DFT results

compound & space group & case & functional & remark & result \\
\hline
CdHgTe5Zn3 & R3m, rhombohedral & - & HSE06 & - & V/N 31.5 Å³ per atom \\
Cu2InLu2 & P4/mbm, tetragonal & - & r²SCAN+D3(BJ)-ATM & doubtful: it includes the strain energy of another functional's geometry & ΔE_f -0.44 eV atom⁻¹ \\
N2SiTi4 & Cmcm, orthorhombic & - & vdW-DF-cx & - & density of states within about 0.4 eV of the Fermi energy 0.515 states/eV per atom \\
Ca4MgSr & - & (110) film, about 8 Å thick (on the ordered crystal's own axes), with Cd for the outermost Ca & HSE06 & - & work function 3.05 eV \\
chalcopyrite BeSiAs2 & I-42d & - & r²SCAN0 & - & V/N 18.6 Å³ per atom \\
Cd2OS & Pnma & neutral Cd vacancy (4-fold site), 32-atom cell, from the pure elements & r²SCAN & - & ΔE_f 4.25 eV \\
MnNiN2 & I-42d & (110) surface, 9.0 Å film & PBEsol & - & density of states within about 0.2 eV of the Fermi energy 0.669 states/eV per atom \\
HfZrSi2Se8 & I-4 & - & HSE06 & - & calculated energy band gap 0.48 eV \\